DFT results

Q: What does HISS give for IrAuSn₄ in P4/mmm, No. 123?
A: The density of states within about 0.4 eV of the Fermi energy is 0.321 states/eV per atom.

Task: estimate the DFT (PBEsol) result for Sr₂Mg₂Ag₄AlIn₃ in Cm, No. 8.
Answer: density of states within about 0.4 eV of the Fermi energy 0.418 states/eV per atom, G_VRH 24.03 GPa, polycrystalline Young's modulus (Hill) 62.42 GPa, max. Γ phonon freq. (computed cell) 255.7 cm-1, alloy formation enthalpy from the P-3m1 parent compounds SrMgAg₂In₂ and SrMgAg₂Al₂ 2.137 meV atom⁻¹ and polycrystalline Poisson's ratio ν (Hill average) 0.299

Q: What does r2SCAN meta-GGA give for Ca3MgSc2Ag6 in I4mm?
A: The density of states within about 0.4 eV of the Fermi energy is 0.620 states/eV per atom, the max. Γ phonon freq. (computed cell) is 214.4 cm-1 and the alloy formation enthalpy from the P4/mmm parent compounds Ca₂ScAg₃ and Mg₂ScAg₃ is 10.39 meV atom⁻¹.

Q: What does r²SCAN+D3(BJ)-ATM give for Zr₄Al₅B₃ in P-6m2, No. 187?
A: The density of states within about 0.4 eV of the Fermi energy is 0.154 states/eV per atom.

Task: estimate the r2SCAN meta-GGA result for Mn4Al4SiGe3 in I4mm.
Answer: density of states within about 0.4 eV of the Fermi energy 0.330 states/eV per atom, spin polarization P close to the Fermi level 32.12 %, max. Γ phonon freq. (computed cell) 399.9 cm-1, maximum spin magnetic moment on a single atom 2.515 Bohr magnetons and alloy formation enthalpy from the P4/nmm parent compounds MnAlGe and MnAlSi 3.048 meV atom⁻¹

Q: What does SCAN+rVV10 give for Hf₃N₂ in C2/m, No. 12?
A: The density of states within about 0.4 eV of the Fermi energy is 0.309 states/eV per atom.

Q: What does HSE06 hybrid DFT give for NaTiFeBiO₆ in R3, No. 146?
A: The density of states within about 0.4 eV of the Fermi energy is 0.167 states/eV per atom, the spin polarization P close to the Fermi level is 95.93 % and the maximum spin magnetic moment on a single atom is 3.696 Bohr magnetons.

Q: What does DFT-LDA give for Hf₂Pt₂Se₇Te in Pm, No. 6?
A: The density of states within about 0.4 eV of the Fermi energy is 0.222 states/eV per atom.

Q: What does r2SCAN meta-GGA give for Ti₂TaNbCu₈ in C2/m, No. 12?
A: The density of states within about 0.4 eV of the Fermi energy is 0.423 states/eV per atom.

Task: estimate the HSE06 hybrid DFT result for MnP-type zirconium monotelluride.
Answer: density of states within about 0.4 eV of the Fermi energy 0.346 states/eV per atom

Q: What does r2SCAN meta-GGA give for Ti2C in Fd-3m?
A: The density of states within about 0.4 eV of the Fermi energy is 0.503 states/eV per atom, the G_VRH is 80.49 GPa, the polycrystalline Young's modulus (Hill) is 204.4 GPa, the elastic stiffness coefficient c11 is 203.6 GPa, the elastic stiffness coefficient c12 is 120.4 GPa and the elastic stiffness coefficient c44 is 125.0 GPa.

Task: estimate the AM05 result for Ti₂MoPt in P4/mmm, No. 123.
Answer: density of states within about 0.4 eV of the Fermi energy 0.705 states/eV per atom